DFT results

Calculations on CGe₂ (space group I4₁/amd) with r²SCAN yield a ΔHf of 0.59 eV atom⁻¹.

Calculations on Cu₄AlTa (space group F4̄3m) with RPA@r2SCAN yield a ΔHf of 0.07 eV atom⁻¹.

Calculations on InLiPdBa (space group R3m) with r²SCAN yield a ΔHf of -0.50 eV atom⁻¹.

Calculations on Cu₄AuZr (space group F4̄3m) with TPSS (remark: doubtful: it includes the strain energy of another functional's geometry) yield a ΔHf of -0.28 eV atom⁻¹.

With r²SCAN, we obtain for Ru₃Ta₄ (space group P6/mmm) a ΔHf of -0.17 eV atom⁻¹.

Calculations on InNaSiO₄ (space group I4̄) with GGA-PBEsol yield a ΔHf of -2.11 eV atom⁻¹.

With PET-OMat-S (machine-learned potential), we obtain for GaAu₂Zr (space group Fm3̄m) a ΔHf of -0.47 eV atom⁻¹.

With r²SCAN, we obtain for AlZn₂Cu₃ (space group Cmmm) a ΔHf of -0.16 eV atom⁻¹.

Calculations on Sb₆S₂Se₂Te₅ (space group C2/m) with r²SCAN (remark: doubtful: it includes the strain energy of another functional's geometry) yield a ΔHf of -0.17 eV atom⁻¹.

With PBEsol+D3(BJ), we obtain for MgCs₂I₂Cl₂ (space group I4/mmm) a ΔHf of -2.14 eV atom⁻¹.

Calculations on ordered In₀.₅Al₀.₅BSbP (space group Pmm2) with GAM yield a ΔHf of 0.42 eV atom⁻¹.

With r2SCAN-L, we obtain for Zr₅HfN₆ (space group P6̄m2) a ΔHf of -1.85 eV atom⁻¹.

With GGA-PBEsol, we obtain for CdKSbI₅Br (space group P1) a ΔHf of -0.89 eV atom⁻¹.

With r²SCAN, we obtain for ordered Ag₂TiSTe₁.₅Se₀.₅ (space group P1) a ΔHf of -0.57 eV atom⁻¹.

With r2SCAN+rVV10, we obtain for MnCa₂O₂Cl₂ (space group I4/mmm) a ΔHf of -2.62 eV atom⁻¹.

With SCAN, we obtain for Pb₂MgS₂Se (space group I4/mmm) a ΔHf of -0.87 eV atom⁻¹.